Calculated properties

| Crystal | Symmetry | Case | Theory | Remark | Result |
|---|---|---|---|---|---|
| magnesium interstitial in amorphous ZrB2 | - | relaxed from the largest voids, mean over sites | DFT-r2SCAN | a learned potential made the glass | Q_B(Mg), relaxed site 1.54 e; volume of the Bader basin of Mg at its resting site 5.2 Å³; Mg magnetic moment at the energy minimum 0 Bohr magnetons; d_min(Mg–X) at rest, X = any neighbouring atom 2.27 Å |
| HfB2 | No. 191 | vacancy-assisted Mg migration, on Hf's site, paired with a vacancy of Hf | DFT-r2SCAN | - | QTAIM charge of Mg in the ground-state configuration 1.69 e; local magnetic moment on Mg in the most stable configuration 0 Bohr magnetons; ground-state relaxation volume -3.7 Å³; nearest magnesium-boron separation in the lowest-energy state 2.49 Å; nearest magnesium-hafnium separation in the lowest-energy state 3.12 Å |
| rock salt MgO | - | nearest-neighbor Li_Mg–Va_O pair, charge -1, atom: Mg with 5 O at 2.11 to 2.12 Å, 2.1 Å from the defect | DFT-r2SCAN | leaves out electrons in basins with no nucleus | ground-state Bader charge of Mg 1.62 e; Bader charge difference Δq of Mg (defective minus pristine crystal) -0.05 e |
| TiTaN2 | I41/amd | Mg migration by the interstitial mechanism, an ordered alloy | DFT-r2SCAN | - | Q_B(Mg, TS) from Bader charge analysis 1.63 e; Mg magnetic moment at the saddle point 0 Bohr magnetons; saddle-point relaxation volume 21.0 Å³; minimum Mg-N distance at the transition state 1.85 Å; minimum Mg-Ti distance at the transition state 2.15 Å; minimum Mg-Ta distance at the transition state 2.40 Å |
| BN | F-43m | C on B's site next to Mg on B's site, charge 0, atom: Mg with 4 N at 1.81 to 1.84 Å, part of the defect | DFT-r2SCAN | - | ground-state Bader charge of Mg 1.55 e |
| added Mg atom in borophosphosilicate glass, 3 B + 2 P per 14 Si | - | charge 0, mean over cells | DFT-r2SCAN | the glass is a bond-switching model | atoms-in-molecules charge of Mg at the migration TS 1.78 e; net spin moment at the migration saddle point 0.0 Bohr magnetons; closest-atom distance from Mg in the transition-state configuration for migration 1.92 Å; strain energy of the glass at the transition state of migration 9.13 eV |
| Mg on Zr's site in amorphous Ni50Zr50 | - | mean over sites | DFT-r2SCAN | a learned potential made the glass | Bader charge of Mg 1.50 e; atomic volume of Mg from Bader analysis 6.0 Å³; local magnetic moment of Mg 0 Bohr magnetons; distance from Mg to its nearest neighbor 2.58 Å |